Calculated properties

- CoLiP₂O₇ (P2₁): r2SCAN+U distance to the next valence band of its spin 0.05 eV